According to N12, zinc scandium sulfide (Zn<sub>3</sub>ScS<sub>4</sub>) in Cmmm, #65 has a ΔH<sub>f</sub> of -0.74 eV per atom.
According to r²SCAN, vanadium niobium carbide (V<sub>4</sub>NbC<sub>4</sub>) in I4/m, #87 has a ΔH<sub>f</sub> of -0.64 eV per atom.
At the r²SCAN+D3(BJ) level, barium strontium tungsten oxide (BaSr<sub>2</sub>W<sub>2</sub>O<sub>9</sub>) in R3m, #160 (remark: doubtful: it includes the strain energy of another functional's geometry) shows a ΔH<sub>f</sub> of -2.96 eV per atom.
According to LDA, platinum copper sulfide (PtCuS<sub>2</sub>) in Pmna, #53 (remark: doubtful: it includes the strain energy of another functional's geometry) has a ΔH<sub>f</sub> of -0.38 eV per atom.
According to HSE, chromium arsenide (CrAs<sub>2</sub>) in P6<sub>3</sub>/mmc, #194 has a ΔH<sub>f</sub> of 0.31 eV per atom.
According to GGA-PBEsol, CaZn<sub>3</sub>SeTe<sub>3</sub> in R3m, #160 has a ΔH<sub>f</sub> of -0.70 eV per atom.
At the optB86b-vdW level, Ti<sub>3</sub>Pd<sub>2</sub>Zn intermetallic in P4mm, #99 (remark: doubtful: it includes the strain energy of another functional's geometry) shows a ΔH<sub>f</sub> of -0.44 eV per atom.
According to PET-OMAD-S (machine-learned potential), Li9BiSb2 in Immm has a ΔH<sub>f</sub> of -0.63 eV per atom.
According to N12, Ti<sub>2</sub>VC<sub>2</sub>Si in P6<sub>3</sub>mc, #186 has a ΔH<sub>f</sub> of -0.82 eV per atom.
At the GGA-PBEsol level, magnesium cadmium arsenide (MgCd<sub>3</sub>As<sub>8</sub>) in C222, #21 shows a ΔH<sub>f</sub> of -0.10 eV per atom.
According to PBEsol+D3, magnesium mercury selenide (Mg<sub>3</sub>Hg<sub>2</sub>Se<sub>5</sub>) in I-4m2, #119 has a ΔH<sub>f</sub> of -0.82 eV per atom.
According to LDA, Sc3PdAg2 in P4/mmm (remark: doubtful: it includes the strain energy of another functional's geometry) has a ΔH<sub>f</sub> of -0.50 eV per atom.
According to r²SCAN, SbSO<sub>3</sub>F in P2<sub>1</sub>/m, #11 has a ΔH<sub>f</sub> of -1.48 eV per atom.
At the r²SCAN+D3(BJ)+SOC level, barium strontium calcium sulfide (BaSr<sub>2</sub>CaS<sub>4</sub>) in Cmmm, #65 shows a ΔH<sub>f</sub> of -2.53 eV per atom.
At the GGA-PBEsol level, HfZr2AlC4 in Pmmm shows a ΔH<sub>f</sub> of -0.47 eV per atom.
According to vdW-DF3-opt2, silver copper tin sulfide (Ag<sub>2</sub>CuSnS<sub>4</sub>) in I-4, #82 has a ΔH<sub>f</sub> of -0.31 eV per atom.